* CoBO3 (C2/c): DFT-r2SCAN shear modulus 194 GPa, Young's modulus 474 GPa
* GdNbO6Ti (Pna21): DFT-r2SCAN shear modulus 92 GPa, Young's modulus 237 GPa
* GeLiNaSe4Zn (I-4): r2SCAN+rVV10 shear modulus 12.3 GPa, Young's modulus 33 GPa
* As2HgMg2 (I41/acd): DFT-r2SCAN shear modulus 21 GPa, Young's modulus 56 GPa
* Fe2Ga3N5 (Imm2): DFT-r2SCAN shear modulus 86 GPa, Young's modulus 223 GPa
* CoN2Ti (C2/m): DFT-r2SCAN shear modulus 137 GPa, Young's modulus 346 GPa
* BiLa3 (Pm-3m): DFT-r2SCAN shear modulus 22 GPa, Young's modulus 56 GPa
* AlO4Re (I-4m2): DFT-r2SCAN shear modulus 76 GPa, Young's modulus 203 GPa
* Ni6TiO8 (Fm-3m): r2SCAN+U+rVV10 shear modulus 93 GPa, Young's modulus 239 GPa
* Mn7O22Sr8 (Cmce): r2SCAN+U shear modulus 49 GPa, Young's modulus 127 GPa
* Sb2Zn (P21/c): r2SCAN+rVV10 shear modulus 24 GPa, Young's modulus 62 GPa
* In2Mo2O7 (I-4): r2SCAN+U shear modulus 61 GPa, Young's modulus 160 GPa